Ti5Ir3 (space group P4/mmm), substitutional Mg impurity at the Ti site (site 3 of 3), 1-in-20 replacement
functional: HSE06
substitution energy: 1.58 eV

Pd6InSb (space group P-6m2), Zn substituting for In, 1 in 6
functional: PBEsol
substitution energy: 0.48 eV